DFT results

CaY$_{2}$Ru, (110)-oriented film, about 10 Å thick, orientation given in the ordered crystal's axes, with magnesium in place of the outermost calcium by rev-vdW-DF2 => work function 3.45 eV
Ta4Pt5Zn (P4/mmm), (101) surface, 5.6 Å film by PBEsol => work function 4.59 eV
Au2SnBi2 (P21/m), (010) surface, 4.3 Å film by r2SCAN (remark: doubtful) => work function 4.22 eV
Ag2Al (C2/m), (100) surface, 9.9 Å film by r2SCAN => work function 4.31 eV